MnNbO₆V (Cm) by r2SCAN+U -> gravimetric heat capacity at constant volume (298 K) 0.570 J/g·K
CrSO4·3H2O (Cc) by r2SCAN+U -> gravimetric heat capacity at constant volume (298 K) 0.953 J/g·K
F₃PdRb (Pm3̄m) by r2SCAN meta-GGA -> gravimetric heat capacity at constant volume (298 K) 0.457 J/g·K
HgC₄N₃H₅Cl₂ (P2₁/m) by r2SCAN+rVV10 -> gravimetric heat capacity at constant volume (298 K) 0.491 J/g·K
CaCr₂O₈Sr (I4̄m2) by r2SCAN meta-GGA -> gravimetric heat capacity at constant volume (298 K) 0.611 J/g·K
AgAl₂CuTe₄ (I4̄2m) by r2SCAN+rVV10 -> gravimetric heat capacity at constant volume (298 K) 0.256 J/g·K
CsCu₃O₂ (P3̄m1) by r2SCAN meta-GGA -> gravimetric heat capacity at constant volume (298 K) 0.356 J/g·K
Ba₄SeTe₃ (Cmmm) by r2SCAN+rVV10 -> gravimetric heat capacity at constant volume (298 K) 0.194 J/g·K